Relaxed structures from a DFT study of the step AsH3(g) → AsH2* + H* (at the two atoms of one dimer (bare Ge and bare Ge)) on clean Ge(001)-2×1

They can include metastable forms, forms that only their symmetry keeps from distorting, and reference structures, such as a clean host or a free molecule. Many lattices were held, and may come from another functional. Learned potentials proposed many of the starting structures, and made any amorphous part.

A slab (1 As, 112 Ge and 35 H atoms), relaxed in r2SCAN+rVV10 with the first 64 atoms held:
148
Lattice="16.001 0 0 0 16.001 0 0 0 22" pbc="T T F"
H 2 0.829 4.75
H 6 0.829 4.75
H 10.001 0.829 4.75
H 14.001 0.829 4.75
H 2 3.171 4.75
H 6 3.171 4.75
H 10.001 3.171 4.75
H 14.001 3.171 4.75
H 2 4.829 4.75
H 6 4.829 4.75
H 10.001 4.829 4.75
H 14.001 4.829 4.75
H 2 7.171 4.75
H 6 7.171 4.75
H 10.001 7.171 4.75
H 14.001 7.171 4.75
H 2 8.83 4.75
H 6 8.83 4.75
H 10.001 8.83 4.75
H 14.001 8.83 4.75
H 2 11.172 4.75
H 6 11.172 4.75
H 10.001 11.172 4.75
H 14.001 11.172 4.75
H 2 12.83 4.75
H 6 12.83 4.75
H 10.001 12.83 4.75
H 14.001 12.83 4.75
H 2 15.172 4.75
H 6 15.172 4.75
H 10.001 15.172 4.75
H 14.001 15.172 4.75
Ge 2 2 5.75
Ge 6 2 5.75
Ge 10.001 2 5.75
Ge 14.001 2 5.75
Ge 2 6 5.75
Ge 6 6 5.75
Ge 10.001 6 5.75
Ge 14.001 6 5.75
Ge 2 10.001 5.75
Ge 6 10.001 5.75
Ge 10.001 10.001 5.75
Ge 14.001 10.001 5.75
Ge 2 14.001 5.75
Ge 6 14.001 5.75
Ge 10.001 14.001 5.75
Ge 14.001 14.001 5.75
Ge 0 2 7.164
Ge 4 2 7.164
Ge 8.001 2 7.164
Ge 12.001 2 7.164
Ge 0 6 7.164
Ge 4 6 7.164
Ge 8.001 6 7.164
Ge 12.001 6 7.164
Ge 0 10.001 7.164
Ge 4 10.001 7.164
Ge 8.001 10.001 7.164
Ge 12.001 10.001 7.164
Ge 0 14.001 7.164
Ge 4 14.001 7.164
Ge 8.001 14.001 7.164
Ge 12.001 14.001 7.164
Ge 4.065 0 8.58
Ge 7.99 0.001 8.583
Ge 12.063 0 8.582
Ge 15.987 0 8.583
Ge 4.017 4 8.582
Ge 7.941 3.999 8.581
Ge 12.016 3.996 8.575
Ge 15.942 4 8.579
Ge 4.065 8 8.581
Ge 7.979 8.001 8.577
Ge 12.05 8.001 8.577
Ge 15.988 8.001 8.582
Ge 4.016 12 8.581
Ge 7.94 12.002 8.581
Ge 12.014 12.004 8.575
Ge 15.941 12.002 8.579
Ge 2.033 0 9.907
Ge 10.035 0 9.915
Ge 1.971 4 9.907
Ge 9.978 3.998 9.902
Ge 2.033 8.001 9.908
Ge 10.02 8.001 9.903
Ge 1.97 12.001 9.907
Ge 9.976 12 9.903
Ge 6.032 0.001 10.093
Ge 14.028 0 10.095
Ge 5.973 4.005 10.094
Ge 13.972 3.993 10.083
Ge 6.027 8.001 10.096
Ge 14.019 8.001 10.08
Ge 5.972 11.996 10.093
Ge 13.97 12.008 10.084
Ge 2 2 11.303
Ge 9.995 2.004 11.308
Ge 2.001 6 11.303
Ge 9.965 5.993 11.274
Ge 2 10.002 11.305
Ge 9.957 10.007 11.28
Ge 1.999 14.001 11.302
Ge 9.995 13.997 11.305
Ge 14.012 5.998 11.54
Ge 14.009 10.003 11.54
Ge 5.998 2.002 11.556
Ge 13.999 2.001 11.562
Ge 6.013 5.999 11.567
Ge 6.01 10.003 11.565
Ge 5.997 14 11.557
Ge 14 14 11.564
Ge 11.899 6.026 12.837
Ge 11.897 9.974 12.838
Ge 3.914 1.871 12.903
Ge 11.912 1.859 12.911
Ge 0.085 2.131 12.904
Ge 8.077 2.132 12.908
Ge 0.085 5.867 12.904
Ge 8.118 5.908 12.878
Ge 3.92 6.133 12.902
Ge 3.92 9.869 12.902
Ge 0.083 10.132 12.905
Ge 8.108 10.092 12.887
Ge 0.086 13.868 12.904
Ge 8.079 13.867 12.905
Ge 3.912 14.131 12.902
Ge 11.911 14.142 12.91
Ge 0.987 -0.001 13.692
Ge 8.981 -0.001 13.695
Ge 3.013 4.003 13.691
Ge 10.95 3.954 13.717
Ge 0.985 8 13.692
Ge 3.013 11.998 13.692
Ge 10.948 12.047 13.715
Ge 8.649 7.997 14.074
Ge 11.153 8 14.097
Ge 3.38 0 14.526
Ge 11.375 0 14.532
Ge 0.618 3.998 14.528
Ge 8.563 4.026 14.515
Ge 3.379 8.001 14.524
Ge 0.618 12.001 14.529
Ge 8.563 11.978 14.517
H 11.741 8 15.522
H 6.439 7.845 15.948
As 7.897 7.833 16.398
H 7.896 9.35 16.558

A slab (1 As, 112 Ge and 35 H atoms), relaxed in rev-vdW-DF2 with the first 64 atoms held:
148
Lattice="16.001 0 0 0 16.001 0 0 0 22" pbc="T T F"
H 2 0.829 4.75
H 6 0.829 4.75
H 10.001 0.829 4.75
H 14.001 0.829 4.75
H 2 3.171 4.75
H 6 3.171 4.75
H 10.001 3.171 4.75
H 14.001 3.171 4.75
H 2 4.829 4.75
H 6 4.829 4.75
H 10.001 4.829 4.75
H 14.001 4.829 4.75
H 2 7.171 4.75
H 6 7.171 4.75
H 10.001 7.171 4.75
H 14.001 7.171 4.75
H 2 8.83 4.75
H 6 8.83 4.75
H 10.001 8.83 4.75
H 14.001 8.83 4.75
H 2 11.172 4.75
H 6 11.172 4.75
H 10.001 11.172 4.75
H 14.001 11.172 4.75
H 2 12.83 4.75
H 6 12.83 4.75
H 10.001 12.83 4.75
H 14.001 12.83 4.75
H 2 15.172 4.75
H 6 15.172 4.75
H 10.001 15.172 4.75
H 14.001 15.172 4.75
Ge 2 2 5.75
Ge 6 2 5.75
Ge 10.001 2 5.75
Ge 14.001 2 5.75
Ge 2 6 5.75
Ge 6 6 5.75
Ge 10.001 6 5.75
Ge 14.001 6 5.75
Ge 2 10.001 5.75
Ge 6 10.001 5.75
Ge 10.001 10.001 5.75
Ge 14.001 10.001 5.75
Ge 2 14.001 5.75
Ge 6 14.001 5.75
Ge 10.001 14.001 5.75
Ge 14.001 14.001 5.75
Ge 0 2 7.164
Ge 4 2 7.164
Ge 8.001 2 7.164
Ge 12.001 2 7.164
Ge 0 6 7.164
Ge 4 6 7.164
Ge 8.001 6 7.164
Ge 12.001 6 7.164
Ge 0 10.001 7.164
Ge 4 10.001 7.164
Ge 8.001 10.001 7.164
Ge 12.001 10.001 7.164
Ge 0 14.001 7.164
Ge 4 14.001 7.164
Ge 8.001 14.001 7.164
Ge 12.001 14.001 7.164
Ge 4.066 0 8.627
Ge 7.995 0.001 8.623
Ge 12.064 -0.001 8.631
Ge 15.99 0.001 8.623
Ge 4.012 4 8.621
Ge 7.938 3.999 8.627
Ge 12.014 3.995 8.614
Ge 15.941 4 8.627
Ge 4.068 8 8.629
Ge 7.985 8.001 8.618
Ge 12.051 8 8.624
Ge 15.995 8.001 8.623
Ge 4.012 12 8.62
Ge 7.938 12.003 8.626
Ge 12.014 12.004 8.614
Ge 15.941 12.001 8.627
Ge 2.029 0.002 9.999
Ge 10.031 0 10.012
Ge 1.975 4 10.001
Ge 9.98 3.995 9.988
Ge 2.032 8.002 10.003
Ge 10.02 8.002 9.997
Ge 1.975 11.999 10
Ge 9.981 12 9.987
Ge 6.039 0 10.164
Ge 14.034 -0.001 10.172
Ge 5.964 4.008 10.166
Ge 13.965 3.995 10.159
Ge 6.036 8 10.172
Ge 14.027 8.001 10.153
Ge 5.964 11.994 10.165
Ge 13.964 12.006 10.159
Ge 1.999 2.001 11.446
Ge 2.003 6 11.447
Ge 9.973 5.986 11.406
Ge 9.967 10.014 11.414
Ge 1.998 14.001 11.44
Ge 9.991 13.991 11.444
Ge 9.989 2.007 11.451
Ge 2.001 10.002 11.451
Ge 5.994 2.002 11.66
Ge 13.998 2.003 11.671
Ge 6.016 5.998 11.678
Ge 14.019 6 11.651
Ge 6.014 10.003 11.674
Ge 14.016 10 11.651
Ge 5.994 13.998 11.661
Ge 13.998 13.997 11.674
Ge 8.112 5.878 13.038
Ge 11.915 6.026 13.006
Ge 11.913 9.975 13.01
Ge 8.104 10.118 13.046
Ge 3.928 1.844 13.07
Ge 11.922 1.834 13.076
Ge 0.07 2.153 13.071
Ge 8.055 2.155 13.076
Ge 0.076 5.839 13.075
Ge 3.937 6.158 13.068
Ge 3.939 9.843 13.07
Ge 0.072 10.154 13.076
Ge 0.073 13.839 13.069
Ge 8.06 13.836 13.07
Ge 3.925 14.157 13.066
Ge 11.919 14.168 13.073
Ge 10.932 3.944 13.913
Ge 3.009 4.003 13.874
Ge 0.997 7.997 13.879
Ge 3.007 11.996 13.873
Ge 10.928 12.057 13.913
Ge 0.995 15.997 13.873
Ge 8.984 15.997 13.872
Ge 8.621 7.995 14.239
Ge 11.142 8 14.295
Ge 11.405 -0.001 14.782
Ge 0.585 3.993 14.782
Ge 8.507 4.028 14.771
Ge 3.423 8 14.778
Ge 0.584 12 14.782
Ge 8.506 11.971 14.775
Ge 3.417 15.999 14.776
H 11.749 7.999 15.73
H 6.35 7.89 16.073
As 7.808 7.856 16.576
H 7.823 9.39 16.712

A slab (1 As, 112 Ge and 35 H atoms), relaxed in PBEsol with the first 64 atoms held:
148
Lattice="16.001 0 0 0 16.001 0 0 0 22" pbc="T T F"
H 2 0.829 4.75
H 6 0.829 4.75
H 10.001 0.829 4.75
H 14.001 0.829 4.75
H 2 3.171 4.75
H 6 3.171 4.75
H 10.001 3.171 4.75
H 14.001 3.171 4.75
H 2 4.829 4.75
H 6 4.829 4.75
H 10.001 4.829 4.75
H 14.001 4.829 4.75
H 2 7.171 4.75
H 6 7.171 4.75
H 10.001 7.171 4.75
H 14.001 7.171 4.75
H 2 8.83 4.75
H 6 8.83 4.75
H 10.001 8.83 4.75
H 14.001 8.83 4.75
H 2 11.172 4.75
H 6 11.172 4.75
H 10.001 11.172 4.75
H 14.001 11.172 4.75
H 2 12.83 4.75
H 6 12.83 4.75
H 10.001 12.83 4.75
H 14.001 12.83 4.75
H 2 15.172 4.75
H 6 15.172 4.75
H 10.001 15.172 4.75
H 14.001 15.172 4.75
Ge 2 2 5.75
Ge 6 2 5.75
Ge 10.001 2 5.75
Ge 14.001 2 5.75
Ge 2 6 5.75
Ge 6 6 5.75
Ge 10.001 6 5.75
Ge 14.001 6 5.75
Ge 2 10.001 5.75
Ge 6 10.001 5.75
Ge 10.001 10.001 5.75
Ge 14.001 10.001 5.75
Ge 2 14.001 5.75
Ge 6 14.001 5.75
Ge 10.001 14.001 5.75
Ge 14.001 14.001 5.75
Ge 0 2 7.164
Ge 4 2 7.164
Ge 8.001 2 7.164
Ge 12.001 2 7.164
Ge 0 6 7.164
Ge 4 6 7.164
Ge 8.001 6 7.164
Ge 12.001 6 7.164
Ge 0 10.001 7.164
Ge 4 10.001 7.164
Ge 8.001 10.001 7.164
Ge 12.001 10.001 7.164
Ge 0 14.001 7.164
Ge 4 14.001 7.164
Ge 8.001 14.001 7.164
Ge 12.001 14.001 7.164
Ge 4.068 0 8.594
Ge 7.99 0 8.595
Ge 12.065 -0.001 8.596
Ge 15.986 0.001 8.595
Ge 4.018 4 8.594
Ge 7.939 3.999 8.594
Ge 12.015 3.996 8.588
Ge 15.94 4 8.593
Ge 4.069 8 8.595
Ge 7.98 8.001 8.589
Ge 12.053 8 8.591
Ge 15.99 8.001 8.594
Ge 4.017 12 8.593
Ge 7.938 12.002 8.594
Ge 12.015 12.004 8.587
Ge 15.939 12.001 8.593
Ge 2.032 0.001 9.932
Ge 10.034 -0.001 9.943
Ge 1.972 4 9.934
Ge 9.977 3.997 9.93
Ge 2.033 8.002 9.934
Ge 10.021 8.001 9.929
Ge 1.97 11.999 9.933
Ge 9.977 11.999 9.928
Ge 6.035 -0.001 10.116
Ge 14.03 0 10.119
Ge 5.972 4.005 10.117
Ge 13.969 3.993 10.107
Ge 6.032 8 10.121
Ge 14.023 8 10.103
Ge 5.97 11.995 10.117
Ge 13.967 12.007 10.108
Ge 2 2 11.348
Ge 2.001 6.001 11.347
Ge 9.968 5.993 11.317
Ge 9.963 10.006 11.322
Ge 1.998 14.001 11.342
Ge 9.991 13.994 11.349
Ge 9.992 2.002 11.354
Ge 1.999 10.001 11.351
Ge 5.997 2.001 11.588
Ge 13.999 2.001 11.595
Ge 6.016 5.998 11.601
Ge 14.015 5.999 11.574
Ge 6.014 10.003 11.599
Ge 14.012 10.001 11.574
Ge 5.996 13.998 11.59
Ge 13.997 13.999 11.597
Ge 8.118 5.894 12.931
Ge 11.904 6.028 12.888
Ge 3.925 6.148 12.947
Ge 3.925 9.853 12.949
Ge 11.902 9.971 12.891
Ge 8.111 10.104 12.935
Ge 0.082 13.851 12.95
Ge 3.914 14.147 12.949
Ge 11.915 1.838 12.96
Ge 3.918 1.854 12.953
Ge 0.081 2.145 12.953
Ge 8.072 2.143 12.96
Ge 0.086 5.851 12.955
Ge 0.081 10.144 12.957
Ge 8.073 13.847 12.958
Ge 11.91 14.161 12.957
Ge 10.924 3.944 13.741
Ge 2.994 4.004 13.714
Ge 1.011 7.998 13.723
Ge 2.991 11.997 13.714
Ge 10.921 12.055 13.741
Ge 1.008 15.999 13.714
Ge 9.001 15.996 13.723
Ge 8.639 7.998 14.121
Ge 11.138 7.999 14.153
Ge 3.386 -0.001 14.601
Ge 0.614 3.996 14.604
Ge 8.552 4.024 14.593
Ge 3.397 8 14.6
Ge 0.61 12.001 14.603
Ge 8.551 11.97 14.599
Ge 11.382 15.999 14.612
H 11.732 7.999 15.586
H 6.426 7.921 15.994
As 7.893 7.873 16.455
H 7.928 9.405 16.572
